Calculated properties

| Compound | Space group | System | Theory | Result |
|---|---|---|---|---|
| Nb3Rh11Cu4 intermetallic | Cmmm, No. 65 | (191) face | r²SCAN | γ_surf 2.24 J m-2 |
| Ca2HfTiO6 | R3 | - | HSE06 | calculated band-gap energy 5.62 eV |
| As3S4Cl | Pmn21, No. 31 | substitutional germanium impurity at the arsenic site | r2SCAN+rVV10, against HSE06's band edges | donor level below the CBM 1.88 eV; acceptor ionisation energy (EA − EV) 1.51 eV; deepest defect energy level (above the VBM or below the CBM, whichever is closer) 1.51 eV |
| potassium copper selenide (KCu4Se3) | P4/mmm, No. 123 | - | r²SCAN | formation enthalpy -0.46 eV per atom |
| TaNF2 | P63/mmc, No. 194 | - | r2SCAN+rVV10 | D_calc 6.44 g/cm3; formation energy ΔEcp relative to the most competing phases 304 meV atom⁻¹; cohesive energy Ec 6.04 eV per atom |
| NbVO5 | P4/n | (001) surface, slab: large | the study of adsorption in HSE06 (starting from r2SCAN+rVV10's structures) | adsorption energy E_ads of H at the HSE06 level -0.54 eV |
| magnesium zinc oxide (MgZn2O3) | Immm, No. 71 | - | the study of doping limits (r2SCAN, against HSE06's band edges) | p-type doping limit above the VBM 0.52 eV; n-type dopability limit below the conduction-band minimum (CBM) 0.18 eV |
| orthorhombic zinc silicon nitride | Pna21, No. 33 | substitutional boron impurity at the silicon site | the study of a defect in HSE06 (with r2SCAN's lattice and size correction) | depth of the defect donor level from the conduction band edge (HSE06 hybrid functional) 3.92 eV; HSE06 acceptor ionisation energy of the defect, measured from the top of the valence band 0.91 eV; min(ET − EV, EC − ET) for the deepest defect level in HSE06 0.91 eV |